DFT results

Q: What does r2SCAN+rVV10 give for a t-Hf0.5Zr0.5O2 (101) slab in vacuum (P42/nmc, 5 cation layers) (indexed on a 3.6 × 3.6 × 5.2 Å cell, Hf and Zr in alternate planes, with 3 NH3 taken up on each face per 45 Å² cell) (remark: not checked against measurements; it may have no barrier to the lower form; some molecules are loosely bound and turn easily; sensitive to the arrangement of H; only metastable; the k-mesh can miss a band edge)?
A: The depth of the bulk conduction band minimum below the higher of the two surface vacuum levels is 1.18 eV and the electron affinity measured from the bulk EC to the lower of the two surface vacuum levels is 0.81 eV.